Computed values

Within rev-vdW-DF2, a 5-layer stack of WSe$_2$ in AbA BcB AbA BcB CaC stacking (sites lettered from the bottom, anions in capitals) (remark: not checked against measurements; sensitive to the choice of valence shells) is found to have a layer-layer binding energy per vdW interface of 22.47 meV Å⁻². Within RPBE, a Si dangling bond (backed by three O) near the interface of SiO2 on Si0.75Ge0.25(001) strained to Si (3.6 Å into the amorphous SiO2 from interface 2, total charge 0, reaction: Si• + H2S → Si-SH + H) (remark: one path at one site in one model; not checked against measurements) is found to have a ΔE = E$_{final}$ − E$_{initial}$ of 0.27 eV.